Calculated properties

TiTa3 [Fm-3m] / r2SCAN / C11: 212 GPa / C12: 146 GPa / C44: 53.9 GPa
orthorhombic Rh2 Sc3 Si3 [#63] / r2SCAN / C11: 234 GPa / C12: 101 GPa / C13: 87.6 GPa / C22: 218 GPa / C23: 86.8 GPa / C33: 240 GPa
Y8Ni2S [C2/m] / r2SCAN / C46: -5.5 GPa
triclinic N3 Sr1 W1 [#1] / r2SCAN / C45: -7.3 GPa / C46: 2.8 GPa / C56: 15.0 GPa
rhombohedral Ba2 P1 Pt6 Si1 [#166] / r2SCAN / C11: 193 GPa / C12: 103 GPa / C13: 103 GPa / C33: 179 GPa / C44: 31.0 GPa / C14: -7.1 GPa
orthorhombic Al4 Ge1 S7 [#31] / r2SCAN / C44: 9.6 GPa / C55: 7.4 GPa / C66: 16.8 GPa
orthorhombic Cu2 Hg1 Se2 Sn1 Te2 [#42] / r²SCAN+rVV10 / C44: 25.0 GPa / C55: 28.5 GPa / C66: 12.3 GPa
ZrTiSi2 [P21/m] / r2SCAN / C44: 146 GPa / C55: 95.3 GPa / C66: 87.7 GPa / C15: -9.5 GPa / C25: 5.5 GPa / C35: -9.7 GPa